{"compound": "ReSTe", "space_group": "R3m", "method": "revTPSS", "DOS within ~0.2 eV of EF [states/eV per atom]": 0.591, "average Fermi velocity [10⁵ m/s]": 4.228}